Simulation summary

LDA on r²SCAN+rVV10 geometries gives a shorted capacitor of polar (Pca21) Hf0.5Zr0.5O2 (001) between O-ended IrO2(100) electrodes (8 cation planes thick, ordered alloy, rutile IrO2 strained to fit the film, abrupt single-domain model, polarization counted from cubic fluorite, with 1/2 O added and 1/2 H added for each outermost cation at its top interface, polarized toward the top interface) (remark: not checked against measurements; sensitive to spin) an internal electric field along the film normal (positive along the polarization) of 0.7 MV/cm.
PBEsol on r²SCAN+rVV10 geometries gives a shorted FeCAP made of (001)-oriented Pca21 Hf<sub>0.5</sub>Zr<sub>0.5</sub>O<sub>2</sub> and (100)-oriented, oxygen-terminated RuO<sub>2</sub> electrodes (8 cation planes thick, ordered alloy, rutile RuO2 strained to fit the film, abrupt single-domain model, polarization counted from cubic fluorite, with 1/2 N added for each outermost cation at its top interface, polarized away from the top interface) (remark: not checked against measurements; sensitive to spin) an internal electric field along the film normal (positive along the polarization) of -6.8 MV/cm.
LDA on r²SCAN+rVV10 geometries predicts that an orthorhombic (Pca2_1) ZrO<sub>2</sub>(001) ferroelectric capacitor with Nb(110) electrodes at zero bias (body-centred cubic Nb strained onto a film of 8 cation planes, atomically abrupt contacts, single-domain state, zero of polarisation at cubic fluorite) (remark: not checked against measurements) has an internal electric field along the film normal (positive along the polarization) of -0.9 MV/cm.
LDA on r²SCAN+rVV10 geometries predicts that a tetragonal PbZr<sub>0.5</sub>Ti<sub>0.5</sub>O<sub>3</sub>(001) thin film (space group P4mm) with palladium (001) top and bottom electrodes shorted together (film of 17 cation planes with (Zr,Ti)O<sub>2</sub> termination, ordered alloy, fcc Pd strained to match the film, sharp interfaces with a single domain) (remark: not checked against measurements; sensitive to spin) has an internal electric field along the film normal (positive along the polarization) of -3.2 MV/cm.
r²SCAN+rVV10 predicts that an orthorhombic (Pca2_1) Hf<sub>0.5</sub>Zr<sub>0.5</sub>O<sub>2</sub>(001) ferroelectric capacitor with Mo(110) electrodes at zero bias (8 cation planes thick, ordered alloy, bcc Mo strained to fit the film, abrupt single-domain model, polarization counted from cubic fluorite, with 1/2 O added and 1/2 H added for each outermost cation at its top interface, polarized toward the top interface) (remark: not checked against measurements) has an internal electric field along the film normal (positive along the polarization) of -0.4 MV/cm.
LDA on r²SCAN+rVV10 geometries predicts that a shorted capacitor of wurtzite AlN (0001) between Ru(0001) electrodes (8 cation planes thick, hcp Ru strained to fit the film, abrupt single-domain model, with 1/3 N added for each outermost cation at its top interface, polarized toward the top interface) (remark: not checked against measurements) has an internal electric field along the film normal (positive along the polarization) of -0.5 MV/cm.
LDA on r²SCAN+rVV10 geometries predicts that a shorted capacitor of wurtzite Al0.67Sc0.33N (0001) between Mo(110) electrodes (8 cation planes thick, ordered alloy with zigzag chains of the rarer cation, bcc Mo strained to fit the film, abrupt single-domain model, with 1/3 H added for each outermost cation at its top interface, polarized away from the top interface) (remark: not checked against measurements) has an internal electric field along the film normal (positive along the polarization) of 1.6 MV/cm.
r²SCAN+rVV10 predicts that a KNbO<sub>3</sub>(001) thin-film capacitor (polar tetragonal P4mm phase) with VN(001) electrodes at zero bias (short circuit) (17 cation planes thick, ending in KO, rock-salt VN strained to fit the film, started as one domain, polarity named as it started) (remark: not checked against measurements; the film split into two opposed domains, so its polarization and field are only means; carriers spilled into the film in r2SCAN+rVV10, so barriers and fields reflect a pinned band edge, not the interface; rough, as the potential in the film isn't linear) has an internal electric field along the film normal (positive along the polarization) of -0.1 MV/cm.